Task: estimate the r2SCANh result for AlBeLi2NaS4 (Cc).
Answer: theoretical smallest direct gap 5.01 eV, mass per unit volume 2.12 g/cc and formation energy with respect to competing phases 61 meV per atom

Task: estimate the r²SCAN result for Re3Pa3Th4 (P63mc).
Answer: bulk elastic modulus 93 GPa

Task: estimate the r2SCAN+rVV10 result for LaRuI (P63/mmc).
Answer: magnetic moment per atom 0.2 μ_B/atom

Task: estimate the r²SCAN result for CaBeSi (P-6m2).
Answer: mass per unit volume 2.24 g/cc, formation energy with respect to competing phases 51 meV per atom, cohesive energy of the solid 3.89 eV/atom and Fermi-level density of states 0.35 per eV per atom